First-principles data

CdZnS2 in P3m1
functional: PBEsol
E_form: -0.69 eV per atom

Nb2CaBaO6 in P4/mmm
functional: PBE
E_form: -2.83 eV per atom

Ge5HfN8 in Pm
functional: PBEsol
remark: doubtful
E_form: -0.32 eV per atom

Al5GaP3As3 in Cm
functional: PBE
E_form: -0.52 eV per atom

PbBaCl6 in R-3m
functional: WC
remark: doubtful: it includes the strain energy of another functional's geometry
E_form: -1.38 eV per atom

HfSi3O8 in C2
functional: PBEsol
E_form: -2.98 eV per atom

Al3InO6 in R-3
functional: PBEsol
E_form: -2.70 eV per atom

Mn2Eu5C6 in R-3m
functional: PBE+U
E_form: 0.53 eV per atom